HSE predicts that W3Ta2Nb in P4/mmm, #123 (remark: doubtful: it includes the strain energy of another functional's geometry) has a formation energy of -0.07 eV per atom.
GGA-PBEsol gives YTl2BiSe4 in P2/m a formation energy of -0.89 eV per atom.
GGA-PBEsol gives SrHSI in P63mc, #186 a formation energy of -1.34 eV per atom.
MS0 gives SnAg2MgTe4 in I-42m, #121 (remark: doubtful: it includes the strain energy of another functional's geometry) a formation energy of -0.35 eV per atom.
WC predicts that ordered Cd0.5Zn0.5Se in I-42d, #122 (remark: doubtful: it includes the strain energy of another functional's geometry) has a formation energy of -0.61 eV per atom.
r²SCAN gives Rb3HCl2 in P-3m1, #164 a formation energy of -1.56 eV per atom.
As measured, Mg3Cd (DO19, P63/mmc) has a formation enthalpy of -22.6 kJ/mol. SevenNet-0 (machine-learned potential) predicts that ordered Mg0.75Cd0.25 in Fm-3m, #225 has a formation energy of -0.04 eV per atom.
r²SCAN predicts that Al4GaAs2N3 in C2, #5 has a formation energy of -0.84 eV per atom.
HSE predicts that Sn2Sc in Cmcm, #63 has a formation energy of -0.50 eV per atom.
GGA-PBEsol predicts that Co4HfGa3 in Im-3m has a formation energy of -0.36 eV per atom.
r²SCAN gives AgScSe2 in R3m, #160 a formation energy of -1.28 eV per atom.
PET-OMAD-S (machine-learned potential) gives IrSrGe2 in R-3m, #166 a formation energy of -0.56 eV per atom.
BEEF-vdW predicts that VBaN3 in Cmcm, #63 has a formation energy of -0.82 eV per atom.
HSE predicts that CrW5 in P4/mmm, #123 has a formation energy of 0.20 eV per atom.
OFR2 gives AuTiZr in Imma, #74 (remark: doubtful: it includes the strain energy of another functional's geometry) a formation energy of -0.34 eV per atom.
GGA-PBEsol gives ordered SrLuCuSe1.5S1.5 in Cm, #8 a formation energy of -1.63 eV per atom.
GGA-PBEsol predicts that Ir3RhIn4 in Im-3m has a formation energy of -0.12 eV per atom.
r²SCAN gives VRbOCl4 in C2, #5 a formation energy of -1.85 eV per atom.
r²SCAN+rVV10 gives SnAu2Ag2Sb in P4mm, #99 a formation energy of -0.03 eV per atom.
PET-MAD-S 1.6 (machine-learned potential) predicts that HfScMg in P3m1, #156 has a formation energy of 0.05 eV per atom.
r²SCAN+D3(BJ)-ATM gives YIn2Sc2N5 in R3m, #160 a formation energy of -1.26 eV per atom.
RPA@PBEsol predicts that RhMn in Pmma, #51 (remark: not the ground state; doubtful: it includes the strain energy of another functional's geometry) has a formation energy of -0.10 eV per atom.
HSE gives Nb2CoRh5 in I4/mmm a formation energy of -0.52 eV per atom.
HSE gives Hf2W in C2/m a formation energy of 0.15 eV per atom.